1. Li5NiO4 (Aea2, orthorhombic): r²SCAN largest atomic moment 1.85 μB, magnetisation 0.00 T, lead of parallel spins over the best other order -7 meV per magnetic atom